Computed values

formula & space group & functional & energy of formation [eV per atom] \\
\hline
Sc3Se & Pnma & r²SCAN & -0.89 \\
K2Ti4O9 & C2/m & HSE06 & -2.98 \\
NiFe$_3$Mo$_6$N$_2$ & P2$_1$ & r²SCAN & -0.17 \\
potassium beryllium phosphate & Pna2$_1$ & r²SCAN & -2.70 \\